Cl diffusion along the coincidence interface of Ru(0001) with Si-terminated 3C-SiC(111), matched at 4:3 surface cells, rotated by 30°, SiC strained by 1.4% and 1.4% by RPBE (remark: the same calculation in r2SCAN missed its lab check; an idealized interface) → migration barrier of the pair of substitutional Cl and a vacancy on Ru sites (along [2-1-10]) 2.61 eV, migration barrier of the pair of substitutional Cl and a vacancy on Ru sites (along [01-10]) 2.61 eV, migration barrier of the Cl interstitial or interstitialcy (along [2-1-10]) 1.34 eV, migration barrier of the Cl interstitial or interstitialcy (along [01-10]) 1.34 eV